Calculated properties

When a surface Hf atom (bonded to 6 O, and to C of the adsorbate; 3.8 Å below the adsorbate-free surface's top heavy atom) beside intact adsorbed CF2 on a-HfO₂ with OH coverage of 6.7 nm⁻² (surface coverage 0.84 nm⁻²) is calculated with r²SCAN on r²SCAN+rVV10 geometries (remark: one small patch, and a learned potential made the glass; partly dissociated, with a bond stretched by over 18%; at best metastable, as a reacted form is lower; a bond of the surface opens), the Bader charge of Hf (ground state) is 2.57 e and the Bader charge of Hf (with the core hole, counting its charge) is 2.68 e.